First-principles data

## gaseous Al(NEt2)3, name: tris(diethylamido)aluminium
G0W0@ωB97X-D3(BJ)//ωB97X-D3(BJ) results
remark: not checked against measurements
binding energy of occupied level 8 counted down from the HOMO, degenerate levels counted once: 13.3 eV
binding energy of occupied level 9 counted down from the HOMO, degenerate levels counted once: 13.5 eV
binding energy of occupied level 10 counted down from the HOMO, degenerate levels counted once: 14.1 eV
binding energy of occupied level 11 counted down from the HOMO, degenerate levels counted once: 14.4 eV
binding energy of occupied level 12 counted down from the HOMO, degenerate levels counted once: 15.1 eV
binding energy of occupied level 13 counted down from the HOMO, degenerate levels counted once: 15.5 eV

## perovskite CaTiO3 with 1 Zn for Ca in 8 formula units, stress-free, space group Pm, pseudocubic axes a ≤ b ≤ c
PBEsol on r2SCAN+rVV10 geometries results
remark: this method missed its lab check
optical dielectric constant ε_opt (E ∥ a): 6.21
clamped-ion permittivity along the b axis: 6.14
optical dielectric constant along the c axis: 5.74

## copper [Fm-3m], ordered substitutional alloy with Hf occupying 1/16 of the Cu sites, neutral Cu15Hf cell of space group Im-3m, uniaxial tension along [110], other stress components relaxed
GGA-PBEsol results
true tensile stress σ at ε = 1%: 1.22 GPa
true tensile stress σ at ε = 2.5%: 2.58 GPa
true tensile stress σ at ε = 3.8%: 3.42 GPa
true tensile stress σ at ε = 4.4%: 3.70 GPa
true tensile stress σ at ε = 5%: 3.92 GPa
true tensile stress σ at ε = 6.2%: 4.04 GPa

## migration of W atoms along the symmetric Σ7 [-111] tilt grain boundary on the (321) plane in fcc Rh
r²SCAN results
remark: this method missed its lab check
Q = E_f + E_m along [-111] (E_f = 0 if no defect must form): 2.11 eV
Q = E_f + E_m along [1-45] (E_f = 0 if no defect must form): 2.11 eV
minimum activation energy over directions, referenced to bulk diffusion: -2.06 eV
lowest grain-boundary diffusion activation energy relative to bulk, including the segregation energy: -2.09 eV